compound & case & functional & remark & result \\
\hline
amorphous ternary oxide containing indium and gallium in a mole ratio of 2 to 1 & O atom (bonded to 3 In; 3.86 Å from the defect) at an O vacancy with one H 4.1 Å away (charge -1; as H on metal; the missing O was bonded to 1 In and 2 Ga; the metals nearest to the vacant site are In at 1.6 Å, In at 1.6 Å, In at 2.9 Å, In at 3.2 Å and Ga at 3.5 Å) & LAK on r2SCAN geometries & such values missed their lab check; a learned potential made the glass; metals trap two of the electrons, and in HSE06 such forms are almost never as stable as charge +1 & ¹⁷O quadrupole coupling constant (C_Q) 5.60 MHz \\
amorphous ternary oxide containing indium and gallium in a mole ratio of 1 to 1 & O atom (bonded to 1 In and 2 Ga; 3.07 Å from the defect) at an O vacancy with one H 2.6 Å away (charge -1; as H on metal; the missing O was bonded to 2 In and 1 Ga; the metals nearest to the vacant site are Ga at 1.6 Å, In at 1.9 Å, In at 2.0 Å, Ga at 3.6 Å and In at 3.7 Å) & LAK on r2SCAN geometries & such values missed their lab check; a learned potential made the glass; metals trap two of the electrons, and in HSE06 such forms are almost never as stable as charge +1 & ¹⁷O quadrupole coupling constant (C_Q) 5.40 MHz \\
amorphous indium gallium zinc oxide with an atomic ratio of In:Ga:Zn = 10:1:1 & O atom (bonded to 3 In; 3.39 Å from the defect) at an O vacancy holding one H (charge -1; as H on metal; the missing O was bonded to 4 In; nearest metals In at 2.0 Å, In at 2.0 Å, In at 2.5 Å, In at 2.5 Å and Zn at 3.4 Å) & HSE06 on r2SCAN geometries & such values missed their lab check; a learned potential made the glass; it may ionize in a larger cell; metals trap two of the electrons, and in HSE06 such forms are almost never as stable as charge +1 & ¹⁷O quadrupole coupling constant (C_Q) 5.03 MHz \\
In₂O₃ with an amorphous structure & O atom (bonded to 4 In; 3.85 Å from the defect) at an O vacancy holding one H (charge -1; as H on metal; the missing O was bonded to 4 In; nearest metals In at 1.9 Å, In at 2.2 Å, In at 2.4 Å, In at 2.4 Å and In at 3.4 Å) & HSE06 on r2SCAN geometries & such values missed their lab check; a learned potential made the glass; it may ionize in a larger cell; metals trap two of the electrons, and in HSE06 such forms are almost never as stable as charge +1; includes a lasting rearrangement of the glass & ¹⁷O quadrupole coupling constant (C_Q) 3.34 MHz \\
amorphous ternary oxide containing indium and gallium in a mole ratio of 1 to 2 & O atom (bonded to 1 In and 2 Ga; 3.01 Å from the defect) at an O vacancy (charge +2; the missing O was bonded to 3 Ga; nearest metals Ga at 2.1 Å, Ga at 2.4 Å, Ga at 2.5 Å, In at 3.2 Å and Ga at 3.3 Å) & LAK on r2SCAN geometries & such values missed their lab check; a learned potential made the glass & ¹⁷O quadrupole coupling constant (C_Q) 4.02 MHz \\
amorphous indium gallium zinc oxide with an atomic ratio of In:Ga:Zn = 2:1:3 & O atom (bonded to 3 In and 1 Zn at 2.02 to 2.39 Å), defect-free, melt-quenched sample 5 & HSE06 on r2SCAN geometries & such values missed their lab check; a learned potential made the glass & ¹⁷O quadrupole coupling constant (C_Q) 3.15 MHz \\
amorphous indium gallium zinc oxide with an atomic ratio of In:Ga:Zn = 3:1:1 & O atom (bonded to 1 In, 2 Ga and 1 Zn; 3.86 Å from the defect) at interstitial H (charge -1; as H on metal; nearest metals In at 1.8 Å, In at 2.3 Å, In at 2.7 Å, In at 3.0 Å and Ga at 3.2 Å) & LAK on r2SCAN geometries & such values missed their lab check; a learned potential made the glass; usually not the lowest form at this charge; the sign means little, as η is near 1 & ¹⁷O quadrupole coupling constant (C_Q) -3.12 MHz \\
amorphous indium gallium zinc oxide with an atomic ratio of In:Ga:Zn = 1:4:1 & O atom (bonded to 1 In and 2 Ga; to 1 In, 2 Ga and 1 Zn without the defect; 3.42 Å from the defect) at interstitial H (charge -1; as a hydroxyl; nearest metals Ga at 2.5 Å, Ga at 2.5 Å, Ga at 2.7 Å, Ga at 2.9 Å and Zn at 2.9 Å) & LAK on r2SCAN geometries & such values missed their lab check; a learned potential made the glass; metals trap two of the electrons, and in HSE06 such forms are almost never as stable as charge +1; includes a lasting rearrangement of the glass & ¹⁷O quadrupole coupling constant (C_Q) 4.04 MHz \\
amorphous ternary oxide containing indium and gallium in a mole ratio of 1 to 5 & O atom (neighbours Ga at 1.85 Å (which has 4 O), Ga at 1.85 Å (4 O), Ga at 1.97 Å (5 O); 2.5 Å from the defect) at an O vacancy (charge 0; the missing O was bonded to 3 Ga; nearest metals Ga at 1.5 Å, Ga at 2.0 Å, Ga at 2.1 Å, In at 3.5 Å and Ga at 3.7 Å) & LAK on r2SCAN geometries & such values missed their lab check; a learned potential made the glass; the sign means little, as η is near 1 & ¹⁷O quadrupole coupling constant (C_Q) 5.38 MHz; asymmetry ηQ of the quadrupole coupling tensor 0.97 \\
amorphous ternary oxide containing indium and zinc in a mole ratio of 1 to 5 & O atom (bonded to 1 In and 2 Zn; to 2 In and 2 Zn without the defect; 1.58 Å from the defect) at interstitial H (charge +1; as a hydroxyl; nearest metals Zn at 2.3 Å, Zn at 2.4 Å, In at 2.5 Å, In at 2.7 Å and Zn at 2.9 Å) & r2SCAN & such values missed their lab check; a learned potential made the glass & ¹⁷O quadrupole coupling constant (C_Q) -3.20 MHz; asymmetry ηQ of the quadrupole coupling tensor 0.53 \\
amorphous Ga-Zn oxide (Ga:Zn = 5:1) & O atom (bonded to 2 Ga; 3.81 Å from the defect) at an O vacancy (charge +2; the missing O was bonded to 3 Ga; nearest metals Ga at 1.6 Å, Ga at 2.2 Å, Ga at 2.6 Å, Ga at 3.3 Å and Ga at 3.4 Å) & r2SCAN & such values missed their lab check; a learned potential made the glass; includes a lasting rearrangement of the glass & ¹⁷O quadrupole coupling constant (C_Q) 4.98 MHz; asymmetry ηQ of the quadrupole coupling tensor 0.76 \\
Ga₂O₃ with an amorphous structure & O atom (bonded to 3 Ga; 3.67 Å from the defect) at interstitial H (charge -1; as H on metal; nearest metals Ga at 1.7 Å, Ga at 1.8 Å, Ga at 2.6 Å, Ga at 2.9 Å and Ga at 3.2 Å) & HSE06 on r2SCAN geometries & such values missed their lab check; a learned potential made the glass; usually not the lowest form at this charge & ¹⁷O quadrupole coupling constant (C_Q) 5.43 MHz \\
amorphous indium gallium zinc oxide with an atomic ratio of In:Ga:Zn = 1:2:1 & O atom (bonded to 3 Ga; to 2 Ga without the defect; 3.86 Å from the defect) at interstitial H (charge -1; as H on metal; nearest metals Ga at 1.7 Å, In at 2.1 Å, Zn at 3.5 Å, Ga at 3.6 Å and Ga at 3.8 Å) & HSE06 on r2SCAN geometries & such values missed their lab check; a learned potential made the glass; usually not the lowest form at this charge; includes a lasting rearrangement of the glass & ¹⁷O quadrupole coupling constant (C_Q) 5.77 MHz \\
amorphous Ga-Zn oxide (Ga:Zn = 2:1) & O atom (bonded to 2 Ga; 1.63 Å from the defect) at interstitial H (charge -1; as a hydroxyl; nearest metals Zn at 2.3 Å, Ga at 2.4 Å, Ga at 2.5 Å, Zn at 2.6 Å and Ga at 3.3 Å) & LAK on r2SCAN geometries & such values missed their lab check; a learned potential made the glass; it may ionize in a larger cell; metals trap two of the electrons & ¹⁷O quadrupole coupling constant (C_Q) -3.95 MHz \\
amorphous indium gallium zinc oxide with an atomic ratio of In:Ga:Zn = 2:3:1 & O atom (bonded to 2 In and 1 Zn; 3.47 Å from the defect) at interstitial H (charge +1; as a hydroxyl; nearest metals Zn at 2.3 Å, Ga at 2.6 Å, In at 2.6 Å, In at 2.7 Å and Ga at 2.9 Å) & r2SCAN & such values missed their lab check; a learned potential made the glass & ¹⁷O quadrupole coupling constant (C_Q) -2.44 MHz; asymmetry ηQ of the quadrupole coupling tensor 0.59 \\
amorphous In-Zn oxide (In:Zn = 5:1) & O atom (bonded to 4 In; to 3 In without the defect; 3.94 Å from the defect) at an O vacancy (charge +2; the missing O was bonded to 4 In; nearest metals In at 2.1 Å, In at 2.4 Å, In at 2.6 Å, In at 3.1 Å and In at 3.1 Å) & r2SCAN & such values missed their lab check; a learned potential made the glass & ¹⁷O quadrupole coupling constant (C_Q) -2.28 MHz; asymmetry ηQ of the quadrupole coupling tensor 0.66 \\
amorphous indium gallium zinc oxide with an atomic ratio of In:Ga:Zn = 3:2:1 & O atom (bonded to 1 In, 1 Ga and 1 Zn at 1.89 to 2.09 Å), defect-free, melt-quenched sample 5 & HSE06 on r2SCAN geometries & such values missed their lab check; a learned potential made the glass & ¹⁷O quadrupole coupling constant (C_Q) 5.60 MHz \\
amorphous indium gallium zinc oxide with an atomic ratio of In:Ga:Zn = 2:1:2 & O atom (bonded to 1 In and 2 Zn at 1.89 to 2.05 Å), defect-free, melt-quenched sample 5 & HSE06 on r2SCAN geometries & such values missed their lab check; a learned potential made the glass & ¹⁷O quadrupole coupling constant (C_Q) 6.07 MHz \\
low-density non-crystalline InGaZnO₄ (mass density 5.53 g/cm³) & O atom (bonded to 1 Ga and 3 Zn; 2.66 Å from the defect) at interstitial H (charge +1; as a hydroxyl; nearest metals Ga at 2.3 Å, Zn at 2.4 Å, Zn at 2.5 Å, Zn at 2.5 Å and Ga at 2.9 Å) & r2SCAN & such values missed their lab check; a learned potential made the glass & ¹⁷O quadrupole coupling constant (C_Q) 3.38 MHz; asymmetry ηQ of the quadrupole coupling tensor 0.42 \\
amorphous ternary oxide containing gallium and zinc in a mole ratio of 1 to 1 & O atom (bonded to 1 Ga and 3 Zn at 1.84 to 2.13 Å), defect-free, melt-quenched sample 6 & HSE06 on r2SCAN geometries & such values missed their lab check; a learned potential made the glass & ¹⁷O quadrupole coupling constant (C_Q) -3.23 MHz \\
amorphous indium gallium zinc oxide with an atomic ratio of In:Ga:Zn = 1:3:6 & O atom (bonded to 2 Ga and 2 Zn; 3.71 Å from the defect) at interstitial H (charge +1; as a hydroxyl; nearest metals Ga at 2.4 Å, Ga at 2.5 Å, Zn at 2.6 Å, Zn at 2.7 Å and Ga at 2.9 Å) & HSE06 on r2SCAN geometries & such values missed their lab check; a learned potential made the glass & ¹⁷O quadrupole coupling constant (C_Q) 3.95 MHz \\
amorphous ternary oxide containing indium and zinc in a mole ratio of 2 to 1 & O atom (bonded to 4 In; 3.55 Å from the defect) at interstitial H (charge -1; as H on metal; nearest metals In at 1.9 Å, In at 2.0 Å, Zn at 2.9 Å, In at 3.1 Å and In at 3.1 Å) & r2SCAN & such values missed their lab check; a learned potential made the glass; usually not the lowest form at this charge; the sign means little, as η is near 1 & ¹⁷O quadrupole coupling constant (C_Q) 0.63 MHz; asymmetry ηQ of the quadrupole coupling tensor 0.95 \\
amorphous In-Zn oxide (In:Zn = 1:2) & O atom (bonded to 4 Zn; to 1 In and 3 Zn without the defect; 3.96 Å from the defect) at interstitial H (charge -1; as a hydroxyl; nearest metals Zn at 2.4 Å, Zn at 2.4 Å, Zn at 2.4 Å, Zn at 2.4 Å and In at 2.5 Å) & LAK on r2SCAN geometries & such values missed their lab check; a learned potential made the glass; it may ionize in a larger cell; metals trap two of the electrons, and in HSE06 such forms are almost never as stable as charge +1 & ¹⁷O quadrupole coupling constant (C_Q) 2.61 MHz \\
amorphous Ga-Zn oxide (Ga:Zn = 1:2) & O atom (bonded to 2 Ga and 1 Zn at 1.83 to 1.95 Å), defect-free, quenched sample 7 & HSE06 on r2SCAN geometries & such values missed their lab check; a learned potential made the glass & ¹⁷O quadrupole coupling constant (C_Q) 4.35 MHz \\